* In2AlN3 (space group P3m1), neutral In vacancy (site 3 of 4), 36-atom cell, from the pure elements: GGA-PBEsol formation energy E_f 6.48 eV
* CuPt-ordered In2AsSb, (11-20)-oriented surface, 4.5 Å thick film: GGA-PBEsol E_surf 0.39 J/m^2
* MoReS4 (space group Pmma), sheet, 1 layer: DFT-LDA E_vac − EF 4.77 eV
* hexagonal lithium phosphide, (11-20)-oriented surface, 10.6 Å thick film: GGA-PBE valence band maximum below the vacuum level 4.16 eV
* Sc2GaAlO6 (space group Cm), Mg substituting for Sc (4-fold site), 25% Mg: r²SCAN unit-cell parameter a 11.95 Å, lattice parameter b 3.048 Å, lattice constant c 6.244 Å, ⟨dNN⟩ (dopant site, 4-fold coordination) 1.961 Å, change in average atomic volume -1.082 %
* PtPd2NiGe4 (space group Pm), As_Ge center (next to 2 Ni, 3 Pd and 1 Pt), dopant: As, 12.5%: vdW-DF DOS within ~0.4 eV of EF 0.352 states/eV per atom
* W3MoS3Se5 (space group P3m1), neutral Vac_S center (site 2 of 3), 36 atoms per supercell: HSE06@PBE theoretical largest energy gap near the Fermi level 0.911 eV, theoretical energy gap between occupied and unoccupied states 0.911 eV
* PtS2 (platinum disulfide) (space group Pa-3): DFT-LDA (remark: doubtful: it includes the strain energy of another functional's geometry) ΔEf -0.33 eV/atom [experimental value: PtS2 (P-3m1): formation enthalpy = -108.8 kJ/mol]
* W (tungsten), (1 1 1)-oriented surface, 10.1 Å thick film: RPBE E_vac − EF 4.08 eV [experimental value: work function = 4.6 eV ((111) face, clean substrate before CO adsorption)]
* tetragonal zirconia: GGA-PBE theoretical lowest direct band-gap energy E_dir 4.139 eV [experimental value: ZrO2 (tetragonal, P42/nmc): smallest direct gap = 5.87 eV (film, nanostructure, 5 nm layers in Al2O3 nanolaminate, Al2O3 absorption subtracted, optical transmission and reflection)]
* Zr2Hf4C5N (space group C2): GGA-PBE average distance between N and its 6 nearest neighbours 2.332 Å, average distance between C and its 6 nearest neighbours 2.326 Å
* scheelite-type strontium tungstate, (0 0 1)-oriented surface, 5.9 Å thick film: PET-MAD-S 1.6 (machine-learned potential) E_surf 0.53 J/m^2